Simulation summary

| crystal | symmetry | case | functional | remark | result |
|---|---|---|---|---|---|
| BN | #186 | slip along [0001] on the (10-10) plane, d = 1.47 Å between the atomic planes on either side of the cut | HSE06 on r2SCAN geometries | not checked against measurements; the true top may lie between two points; the crystal came apart on this path, so it's no barrier to slip | unstable stacking fault energy γ<sub>usf</sub> with relaxation only normal to the slip plane 8657 mJ/m² |
| Al3Sc | Pm-3m | slip by 1/6[11-2] on (111), between atomic planes 2.29 Å apart, under 3% compressive strain along the plane's normal, counting the work against that constant stress | r2SCAN | not checked against measurements | unstable stacking fault energy γ<sub>usf</sub> with relaxation only normal to the slip plane 751 mJ/m²; fractional slip displacement at the energy maximum, relaxed only along the plane normal 0.77; τ<sub>max</sub> (relaxed only along the normal) 9.29 GPa; γ-surface energy at the full slip vector, atoms relaxed only perpendicular to the slip plane 705 mJ/m² |